When ordered Mg₀.₅Zn₀.₅Lu (Fm3̄m) is calculated with DFT (r2SCAN), the formation enthalpy is -0.17 eV per atom.
When ordered InP₀.₅As₀.₅ (P3m1) is calculated with DFT (LDA), the formation enthalpy is -0.20 eV per atom.
We ran rVV10 on GaNaS₂ (I4̄2d) (remark: doubtful: it includes the strain energy of another functional's geometry) and found that its formation enthalpy is -1.07 eV per atom.
We ran DFT-PBEsol on Cs₄KRb₃Te₄ (P4̄3m) and found that its formation enthalpy is -1.00 eV per atom.